First-principles data

At the LAK on r²SCAN geometries level, a Ga atom (bonded to 4 O; 3.78 Å from the defect) at an O vacancy (charge 0; the missing O was bonded to 1 Ga and 3 Zn; nearest metals Zn at 1.5 Å, Zn at 1.6 Å, Zn at 1.9 Å, Ga at 1.9 Å and Zn at 3.7 Å) in amorphous oxide of Ga and Zn in the atomic ratio 1:1 (remark: such values missed their lab check; a learned potential made the glass) shows a gallium-71 quadrupolar coupling C_Q of -12.6 MHz.

According to r2SCAN, a Ga atom (bonded to 4 O; 3.17 Å from the defect) at interstitial H (charge -1; as a hydroxyl; nearest metals Ga at 2.5 Å, Zn at 2.5 Å, Zn at 2.5 Å, Ga at 3.0 Å and Ga at 3.0 Å) in amorphous oxide of Ga and Zn in the atomic ratio 2:1 (remark: such values missed their lab check; a learned potential made the glass; metals trap two of the electrons; includes a lasting rearrangement of the glass) has a gallium-71 quadrupolar coupling C_Q of 33.0 MHz and an electric field gradient asymmetry parameter of 0.34.

At the LAK on r²SCAN geometries level, a Ga atom (bonded to 4 O; 3.57 Å from the defect) at an O vacancy holding one H (charge +1; as H on metal; the missing O was bonded to 3 Ga and 1 Zn; nearest metals Ga at 1.7 Å, Ga at 2.1 Å, Ga at 2.3 Å, Zn at 2.8 Å and Ga at 3.5 Å) in amorphous oxide of Ga and Zn in the atomic ratio 5:1 (remark: such values missed their lab check; a learned potential made the glass) shows a gallium-71 quadrupolar coupling C_Q of -14.0 MHz.

At the HSE06 on r²SCAN geometries level, a Ga atom (with a share of the trapped electrons; neighbours O at 1.96, 2.01 and 2.03 Å; nearest metal Ga at 3.11 Å; 1.55 Å from the defect) at an O vacancy (charge 0; the missing O was bonded to 1 In and 3 Ga; nearest metals Ga at 1.5 Å, Ga at 2.0 Å, Ga at 2.4 Å, In at 2.5 Å and Ga at 3.2 Å) in a-In–Ga–Zn–O with cation ratio In:Ga:Zn = 1:4:1 (remark: such values missed their lab check; a learned potential made the glass) shows a gallium-71 quadrupolar coupling C_Q of -29.4 MHz and an electric field gradient asymmetry parameter of 0.56.

At the HSE06 on r²SCAN geometries level, a Ga atom (neighbours O at 1.78, 1.84, 1.88 and 1.95 Å; nearest metal Ga at 2.76 Å; 2.45 Å from the defect) at an O vacancy (charge +2; the missing O was bonded to 1 In and 2 Ga; nearest metals Ga at 2.1 Å, Ga at 2.4 Å, In at 2.5 Å, Ga at 3.6 Å and Ga at 3.6 Å) in amorphous oxide of In and Ga in the atomic ratio 1:5 (remark: such values missed their lab check; a learned potential made the glass; includes a lasting rearrangement of the glass) shows a gallium-71 quadrupolar coupling C_Q of 27.7 MHz and an electric field gradient asymmetry parameter of 0.68.

At the LAK on r²SCAN geometries level, a Ga atom (bonded to 4 O; 3.82 Å from the defect) at an O vacancy holding one H (charge -1; as H on metal; the missing O was bonded to 1 In and 2 Ga; nearest metals Ga at 1.6 Å, In at 1.7 Å, Ga at 2.1 Å, Ga at 3.2 Å and Ga at 3.8 Å) in amorphous oxide of In and Ga in the atomic ratio 1:2 (remark: such values missed their lab check; a learned potential made the glass; metals trap two of the electrons, and in HSE06 such forms are almost never as stable as charge +1) shows a gallium-71 quadrupolar coupling C_Q of -10.0 MHz.